## titanium disilicide (TiSi2) in Cmcm, Ir_i migration, b > c > a
r²SCAN results
magnetic moment of Ir at the transition state: 0 μB
transition-state relaxation volume: 26.7 Å3
minimum Ir-Si distance at the transition state: 2.27 angstrom
minimum Ir-Ti distance at the transition state: 2.69 angstrom